First-principles data

- amorphous InZnO_x (In/Zn = 1/5), O atom (of a hydroxyl; neighbours Zn at 1.98 Å (which has 4 O), Zn at 2.00 Å (4 O), Zn at 2.13 Å (4 O); H at 0.968 Å; 0.97 Å from the defect) at interstitial H (charge +1; as a hydroxyl; nearest metals Zn at 2.5 Å, Zn at 2.5 Å, Zn at 2.6 Å, Zn at 2.7 Å and Zn at 2.8 Å), broadening width 1 eV, energies corrected to reproduce the experimental peak in ZnO: LAK with a full core hole on r²SCAN geometries (remark: not checked against measurements; a learned potential made the glass; includes a lasting rearrangement of the glass) peak cross-section of the O K-edge absorption (1st of 3 peaks) 1.28 Mb, peak cross-section of the O K-edge absorption (2nd of 3 peaks) 0.95 Mb, peak cross-section of the O K-edge absorption (3rd of 3 peaks) 0.51 Mb
- a-In–Ga–Zn–O with cation ratio In:Ga:Zn = 2:1:3, Zn atom (bonded to 5 O; 2.62 Å from the defect) at interstitial H (charge +1; as a hydroxyl; nearest metals Ga at 2.4 Å, Zn at 2.6 Å, Zn at 2.7 Å, In at 2.7 Å and Ga at 3.0 Å): r2SCAN (remark: not checked against measurements; a learned potential made the glass; without the cell's charged background, about 0.2 eV higher per unit of positive charge; with the core hole its sign may differ) initial-state Zn 1s binding-energy shift (relative to its element's mean in the defect-free film) 0.30 eV, initial-state Zn 1s binding-energy shift (relative to the same atom without the defect) 0.16 eV
- clean InP(110) surface with an adsorbed Al_4 cluster, minimum-energy configuration found, non-reacted with the surface: rev-vdW-DF2 (remark: the same calculation in r2SCAN+rVV10 missed its lab check; may include a change of the surface itself; the intact adatom is only metastable; rests on an intact structure that is metastable against reacting with the surface; the flat form isn't level) binding energy per atom against isolated adatoms (positive if bound) 0.39 eV, energy to detach one atom as an isolated adatom 0.62 eV
- Ir in Fm-3m, cleavage through a sheet of Ta on Ir sites in the (111) plane, 3.91 Ta per nm² or 1 per 4 primitive cells of the plane, neutral cell, cut between atomic planes 2.22 Å apart: r2SCAN rigid separation energy (rigidly separated, far apart) 5.428 J/m²